DFT results

| compound | space group | case | theory | remark | result |
|---|---|---|---|---|---|
| (110)-oriented NiMoSi surface | F-43m | 4.0 Å thick | r2SCAN meta-GGA | doubtful | average DOS within approximately ±0.2 eV of the Fermi level 0.559 states/eV per atom |
| WNi4 | I4/m | - | vdW-DF | - | average DOS within approximately ±0.2 eV of the Fermi level 0.891 states/eV per atom |
| PdNiSi2 | Pmn21 | (100) surface, 3.4 Å film | DFT (PBEsol) | doubtful | average DOS within approximately ±0.2 eV of the Fermi level 0.478 states/eV per atom |
| (010)-oriented WTa surface | P2/m | 15.9 Å thick | r2SCAN meta-GGA | - | average DOS within approximately ±0.2 eV of the Fermi level 0.813 states/eV per atom |
| (010)-oriented Al6CuNi5 surface | Cmmm | 12.2 Å thick | r2SCAN+rVV10 | - | average DOS within approximately ±0.2 eV of the Fermi level 0.419 states/eV per atom |
| CuScSi | - | slab cut parallel to the (10-10) plane, ~11 Å thick, indexed on the ordered crystal's axes, outermost Sc replaced by Cd | r2SCAN+D3(BJ) | - | average DOS within approximately ±0.2 eV of the Fermi level 0.453 states/eV per atom |
| L10 NiMn | P4/mmm | (110) surface, 10.2 Å film | DFT (PBE) | - | average DOS within approximately ±0.2 eV of the Fermi level 0.666 states/eV per atom; electron spin polarization in an energy window around E_F -37.97 %; maximum site-projected spin moment 3.757 μB |
| RuSn2 | I4/mcm | (101) surface, 6.4 Å film | DFT (PBEsol) | - | average DOS within approximately ±0.2 eV of the Fermi level 0.701 states/eV per atom |
| (100)-oriented Ni2LuGe2 surface | I4/mmm | 4.0 Å thick | DFT (PBE) | - | average DOS within approximately ±0.2 eV of the Fermi level 0.620 states/eV per atom |
| (100)-oriented SnNiAg2 surface | Pmn2_1 | 6.8 Å thick | r2SCAN meta-GGA | - | average DOS within approximately ±0.2 eV of the Fermi level 0.543 states/eV per atom |
| (110)-oriented rock-salt tin arsenide surface | - | 12.1 Å thick | PBEsol+D3(BJ) | doubtful | average DOS within approximately ±0.2 eV of the Fermi level 0.428 states/eV per atom |
| (111)-oriented fcc silver surface | - | 14.4 Å thick | DFT (PBE) | - | average DOS within approximately ±0.2 eV of the Fermi level 0.292 states/eV per atom |